DFT results

| Compound | Symmetry | Theory | Result |
|---|---|---|---|
| cubic Mg$_3$NZn | Pm$\bar{3}$m, no. 221 | SevenNet-0 (machine-learned potential) | bulk modulus 52 GPa |
| triclinic As$_3$B$_6$PSb$_2$ | P1, no. 1 | r2SCAN | calculated density 5.321 g/cm³; mean nearest-neighbour (NN) spacing 2.056 Å; unit cell dimension a 5.995 Å; lattice parameter b 5.996 Å; cell parameter along the c axis 6.000 Å; mean separation ⟨d⟩ between arsenic and its 4 closest neighbors 2.088 Å |